First-principles data

When a (001)-oriented orthorhombic CaCl2 surface (space group Pnnm, orthorhombic) (10.3 Å thick layer) is calculated with DFT-r2SCAN, the ionization energy is 7.08 eV.